AgBr in P63/mmc
functional: r2SCAN+rVV10
net magnetization: 0.00 μB per atom

Zn6MoNb2 in Cmmm
functional: r2SCAN
net magnetization: 0.00 μB per atom

SnCoGe in P2_1
functional: r2SCAN
net magnetization: 0.03 μB per atom

MnTa2 in I4/mmm
functional: r2SCAN
net magnetization: 0.00 μB per atom

Ga2ZnO2 in P6_3/mmc
functional: r2SCAN
net magnetization: 0.00 μB per atom

Sb2As2Te3 in R-3m
functional: r2SCAN+D4
net magnetization: 0.00 μB per atom

NbSnBaN3 in P2_1/c
functional: r2SCAN
net magnetization: 0.00 μB per atom

MoSn2Te5 in P-1
functional: r2SCAN+rVV10
net magnetization: 0.00 μB per atom

Ca2Sr3O5 in Immm
functional: r2SCAN
net magnetization: 0.00 μB per atom

In2Cr2C in P-3m1
functional: r2SCAN
net magnetization: 0.00 μB per atom

P2O5 in C2/m
functional: r2SCAN+rVV10
net magnetization: 0.00 μB per atom

CuGe2O5 in P2/m
functional: r2SCAN
net magnetization: 0.00 μB per atom